Calculated properties

Q: What does HSE06 on r²SCAN geometries give for an O atom (bonded to 1 In, 1 Ga and 1 Zn; 2.93 Å from the defect) at an O vacancy (charge 0; the missing O was bonded to 1 Ga and 2 Zn; nearest metals Zn at 1.5 Å, Ga at 1.7 Å, Zn at 1.9 Å, Zn at 3.2 Å and Zn at 3.5 Å) in amorphous InGaZnO4 quenched at 3 K/ps (remark: such values missed their lab check; a learned potential made the glass)?
A: The C_Q (e²qQ/h) of ¹⁷O is 5.62 MHz.